DFT results

r²SCAN+U predicts that Fe2LiF6 (#5) has a calculated density of 3.77 g/cm³ and a ΔE vs. competing phases of 45 meV per atom. r²SCAN+rVV10 gives HgBaBr2 (#225) a calculated density of 6.61 g/cm³, a ΔE vs. competing phases of 135 meV per atom and an energy of cohesion of 3.27 eV atom⁻¹.